DFT results

compound & case & theory & remark & distance from Co to its nearest atom [Å] \\
\hline
atomic Co incorporated interstitially in silicon-rich a-SiN:H ([H] = 13 at.%) & total cell charge -1, mean over cells of the lowest-energy site & r2SCAN & this method missed its lab check; the glass is a bond-switching model & 1.68 \\